Simulation summary

pristine RuAl(110), surface Ru atom (bonded to 6 Al and 4 Ru, and to I of the adsorbate; level with the adsorbate-free surface's top heavy atom; one of 6 alike) beside reacted TiI4 (split into I3Ti (on Al and Ru) and I (on Al and Ru)), adsorbate coverage of 1.00 per nm² by r2SCAN ΔSCF on r2SCAN+rVV10 geometries (remark: its lab check passed, but had no case like this; other products may be lower) => Ru 3d5/2 relative binding energy (substrate line set to zero) -0.12 eV, initial-state component of the Ru 3d5/2 binding energy shift with respect to the substrate line 0.00 eV, core-hole screening contribution to the Ru 3d5/2 BE shift relative to the substrate signal -0.12 eV
(110) surface of molybdenum with a 2×1 superstructure of oxygen in threefold hollows at half-monolayer coverage, Ru atom (bonded to 8 C) of intact adsorbed RuCpEt(CO)2, adsorbate coverage of 0.89 per nm² by r2SCAN ΔSCF on r2SCAN+rVV10 geometries (remark: not checked against measurements; less sure for a transition metal in a compound) => core-level Ru 3d5/2 binding-energy shift (relative to Ru bonded to 8 C in gaseous RuCpEt(CO)2, after adding the adsorbate-free surface's work function) -1.57 eV, initial-state part of the Ru 3d5/2 shift (relative to Ru bonded to 8 C in gaseous RuCpEt(CO)2, after adding the adsorbate-free surface's work function) 1.27 eV, final-state (screening) part of the Ru 3d5/2 shift (relative to Ru bonded to 8 C in gaseous RuCpEt(CO)2, after adding the adsorbate-free surface's work function) -2.84 eV
α-cristobalite SiO2(101) with 4.9 single silanols per nm², Ru atom (in C7H11Ru; bonded to 5 C, and to 2 O of the surface) of the adsorbed product of the step O-H* + Ru(EtCp)(dmpd) → O-Ru(dmpd)* + EtCpH (dmpd = 2,4-dimethylpentadienyl), coverage 0.61 per nm² by HSE06 ΔSCF on r2SCAN+rVV10 geometries (remark: not checked against measurements; the product may have lower forms; less sure for a transition metal in a compound) => core-level Ru 3d5/2 binding-energy shift (relative to Ru bonded to 10 C in gaseous Ru(EtCp)(dmpd)) 1.01 eV